DFT results

When C2As2Te [P-3m1] is calculated with PBEsol+D3(BJ), the energy of formation is 0.82 eV/atom. When HfZrTi2NbN5 [Imm2, No. 44] is calculated with MACE-MPA-0 (machine-learned potential), the energy of formation is -1.60 eV/atom. When AgPTe3 [C2/m, No. 12] is calculated with PBE+D3(BJ) (remark: doubtful: it includes the strain energy of another functional's geometry), the energy of formation is 0.16 eV/atom. When Sc2Sb2S3Te3 [Cm, No. 8] is calculated with rev-vdW-DF2 (remark: doubtful: it includes the strain energy of another functional's geometry), the energy of formation is -0.83 eV/atom. When ordered MnSi0.75Ge0.25 [R3, No. 146] is calculated with PBEsol, the energy of formation is -0.46 eV/atom. We ran LDA on V3MoO8 [Immm, No. 71] (remark: doubtful) and found that its energy of formation is -2.69 eV/atom. When MnP-type nickel monogermanide is calculated with LDA, the energy of formation is -0.31 eV/atom. When Ni6CuIn2Au3 [Pmm2] is calculated with PBEsol, the energy of formation is 0.06 eV/atom. When Pb3Sn2S4Se [R3m] is calculated with WC (remark: doubtful: it includes the strain energy of another functional's geometry), the energy of formation is -0.59 eV/atom. We ran WC on ordered FeSn0.5Si0.5 [P-6m2, No. 187] (remark: doubtful: it includes the strain energy of another functional's geometry) and found that its energy of formation is -0.20 eV/atom. We ran RPBE on ordered Cd0.5Zn0.5Te [Pmn2_1, No. 31] (remark: doubtful: it includes the strain energy of another functional's geometry) and found that its energy of formation is -0.47 eV/atom. We ran PBE on SnGeSi4O12 [C2] and found that its energy of formation is -2.33 eV/atom. When ordered Mg3Sb1.5As0.5 [Cm, No. 8] is calculated with PBE, the energy of formation is -0.41 eV/atom. We ran LAK on In6PNAs2Sb2 [Cm, No. 8] (remark: doubtful: it includes the strain energy of another functional's geometry) and found that its energy of formation is -0.21 eV/atom. We ran LDA on CuPt-ordered InAlP2 [R3m] (remark: doubtful: it includes the strain energy of another functional's geometry) and found that its energy of formation is -0.40 eV/atom. When NbMoN2 [Pmm2, No. 25] is calculated with PBE (remark: doubtful: it includes the strain energy of another functional's geometry), the energy of formation is -0.77 eV/atom. When CdI2 (α (C6), P-3m1) is measured, the formation enthalpy is -200.7 kJ/mol (298 K). We ran PBE+D3(BJ) on cadmium diiodide [R3m, No. 160] and found that its energy of formation is -0.86 eV/atom. We ran SevenNet-l3i5 (machine-learned potential) on Mn8Ru4Si3Ge [P-43m, No. 215] and found that its energy of formation is -0.36 eV/atom. We ran PBE on TiNbCN [R3m] (remark: doubtful: it includes the strain energy of another functional's geometry) and found that its energy of formation is -1.14 eV/atom. We ran LDA on Ba4SO3 [Pm-3m] (remark: doubtful: it includes the strain energy of another functional's geometry) and found that its energy of formation is -2.45 eV/atom. When Ta4NbWC2N4 [Imm2, No. 44] is calculated with r2SCAN (remark: doubtful: it includes the strain energy of another functional's geometry), the energy of formation is -0.98 eV/atom. When BaMg2N2 [P2/m, No. 10] is calculated with PBE (remark: doubtful), the energy of formation is -0.35 eV/atom. When HfWO4 [Pmmm] is calculated with PBE (remark: doubtful: it includes the strain energy of another functional's geometry), the energy of formation is -2.53 eV/atom. We ran MACE-MPA-0 (machine-learned potential) on SnGe2SeTe2 [Cm] and found that its energy of formation is -0.20 eV/atom.